First-principles data

| Compound | Space group | Theory | Result |
|---|---|---|---|
| ZnFeMn2N | P4/mmm, tetragonal | DFT-r2SCAN | volume 12 Å³ per atom |
| ZnAg4Ca5 | P4/mmm, tetragonal | DFT-r2SCAN | plasma frequency 5.79 eV; rms Fermi velocity 6.39 ×10⁵ m/s; resistivity times mean free path 10.8 ×10⁻¹⁶ Ω m²; lowest plasma frequency 5.76 eV; highest plasma frequency 5.80 eV; resistivity times mean free path along best axis 10.4 ×10⁻¹⁶ Ω m² |
| Sr2VO(PO4)2 | Cc | r2SCAN+U shifted to the HSE06 gap | refractive index at 589 nm (at 20° from c) 1.79; refractive index at 589 nm (along b) 1.80; refractive index at 589 nm (at 51° from a) 1.92 |
| CrLiNa2F6 | P21/c, monoclinic | r2SCAN+U | effective density of valence states at 300 K 5.8e+20 per cm³; distance to the next valence band of its spin 0.00 eV; distance to the valence top of the other spin 2.38 eV |
| USc2Rb2Te6 | C2/m, monoclinic | r2SCAN+rVV10 | mean Bader charge (Rb) 0.79 e; mean Bader charge (Sc) 1.71 e; mean Bader charge (U) 1.80 e; mean Bader charge (Te) -1.13 e |
| Pt7CaBa2B2 | R-3m, rhombohedral | DFT-r2SCAN | volume 18 Å³ per atom |
| La5AuS4 | C2/m | r2SCAN+rVV10 | colour CIELAB (L*) 63; colour CIELAB (a*) 20; colour CIELAB (b*) 27; colour CIELAB (C*) 33 |
| Zn2Pt2Ti3 | Cmmm, orthorhombic | DFT-r2SCAN | states at Fermi level with spin-orbit coupling 0.48 per eV per atom; cohesive energy with spin-orbit coupling 4.54 eV/atom |